| crystal | space group | case | functional | result |
|---|---|---|---|---|
| CaNb2O(P4O13)(P2O7) | C2/m | (110)-oriented surface, outermost layer 2 O (out of 3 O), subsurface O (out of 3 O) and 2 P, from the bulk band edges | r2SCAN | electron affinity 6.8 eV |
| ScSbTe3 | Pnma | Sn_Sb center, in the growth that favours it most | r2SCAN+rVV10 with HSE06 band edges | formation energy with Fermi level at valence band top (charge 0) 0.47 eV; formation energy with Fermi level at valence band top (charge -1) 0.48 eV |